Simulation summary

Crystal  System  Method  Principal ¹³C hyperfine value (smallest in size) [MHz]  Principal ¹³C hyperfine value (middle in size) [MHz]  Principal ¹³C hyperfine value (largest in size) [MHz]  Core-polarization part of the isotropic ¹³C hyperfine coupling [MHz]
cubic diamond (C)  sulfur at a substitutional site adjacent to sulfur at a substitutional site (S_C–S_C), charge +1, spin 1/2, about C2h symmetry, nucleus: C with 3 C at 1.47 to 1.55 Å and 1 S at 1.67 Å, 1.67 Å from the atom with the most spin, mean of 2 alike  HSE06  -3.61  -4.49  -6.70  -0.18
4H-SiC  gallium substituting for silicon adjacent to vanadium substituting for silicon, 4H polytype, charge -1, spin 1/2, on the hexagonal site of Si and the quasi-cubic site of Si, about Cs symmetry, nucleus: C with 2 Si at 1.84 Å, 1 V at 1.92 Å and 1 Ga at 2.02 Å, 1.92 Å from the atom with the most spin  HSE06  -21.5  -21.7  -27.6  4.82